Calculated properties

RbSiF₅ (I4/mmm, #139) by HSE06 -> theoretical band gap 9.1 eV
KMgI₃ (P6₃/mmc, #194) by HSE06 -> theoretical band gap 3.7 eV
Rb₂NaGaAs₂ (Pccm, #49) by HSE06 -> theoretical band gap 1.4 eV
NbS₂Cl₂ (C2/m, #12) by HSE06 -> theoretical band gap 2.5 eV [experimental value: band gap = 1.89 eV (single crystal, 298 K, indirect, optical absorption)]
BaAg₂Hg₂S₄ (P4/nbm, #125) by HSE06 -> theoretical band gap 2.3 eV
anti-ThCr2Si2-type La₂BiO₂ by r2SCAN+rVV10 -> theoretical band gap 0.0 eV
PbHg₂CdF₆ (P4/nmm, #129) by G0W0 with spin-orbit coupling -> theoretical band gap 4.0 eV
CoF₄ (P2₁/c, #14) by PBE+U -> theoretical band gap 1.1 eV
Tb₆OsIr (I222, #23), non-spin-polarized by r2SCAN (remark: 4f levels left out) -> theoretical band gap 0.0 eV
LiNdO₂ (Pmmn, #59) by HSE06 (remark: 4f levels left out) -> theoretical band gap 3.7 eV
Li2SnSiS4 (I-42m) by HSE06 -> theoretical band gap 2.6 eV
Fe₃SbO₆ (P1, #1) by r2SCAN+U -> theoretical band gap 1.0 eV
KNO (Cmce, #64) by r2SCANh -> theoretical band gap 3.8 eV
Na₃ScCl₆ (P4₂/mmc, #131) by HSE06 -> theoretical band gap 5.2 eV
antifluorite K₂O by PBE -> theoretical band gap 1.7 eV
CaSnF₆ (R3̄, #148) by r2SCAN0 -> theoretical band gap 9.7 eV
Cs₂SiP₂ (Ibam, #72) by an optimally tuned hybrid with spin-orbit coupling -> theoretical band gap 2.5 eV
B2H5Cl (P21) by HSE06 -> theoretical band gap 6.6 eV
Hg₃Ti₅O₁₂ (P2, #3) by PBE -> theoretical band gap 3.3 eV
LiFe₂OF₅ (Cm, #8) by PBE+U -> theoretical band gap 2.7 eV
Na₂PtH₆ (P3̄1m, #162) by HSE06 -> theoretical band gap 3.7 eV
YbOs₂Si (Cmcm, #63) by r2SCAN -> theoretical band gap 0.0 eV
Na₂AgTaS₄ (I4̄2m, #121) by r2SCAN+rVV10 -> theoretical band gap 1.8 eV
Ba4Hf3S10 (I4/mmm) by HSE06 -> theoretical band gap 1.5 eV